First-principles data

N2SiSnTi4 (#187), Cl incorporated on the N sublattice (Cl_N), 1 in every 8 substituted; DFT-LDA (remark: doubtful: it includes the strain energy of another functional's geometry); substitutional energy: 4.17 eV
K2O5S2(010) surface (#11), 9.2 Å thick film; vdW-DF2 (remark: doubtful: it includes the strain energy of another functional's geometry); surface energy γ: 0.38 J/m^2
Ir2Ta (#62), Nb incorporated on the Ta sublattice (Nb_Ta), 1 in every 8 substituted; OFR2 (remark: doubtful: it includes the strain energy of another functional's geometry); substitutional energy: 0.19 eV
Cl5Cs2Tl (#107); SOGGA; electron effective mass m*: 0.72 m_e